Simulation summary

Within PBEsol, GaMn2Ta in No. 225 is found to have a bulk modulus of 225 GPa.

Within PBEsol, In3Ti5 in No. 65 (using the Ti5Mg3 cell parameters) is found to have a bulk modulus of 112 GPa.

Within PET-OMat-S (machine-learned potential), GaInPt4Y2 in No. 164 is found to have a bulk modulus of 120 GPa.

Within PBEsol, CrAl in P4/nmm is found to have a bulk modulus of 167 GPa.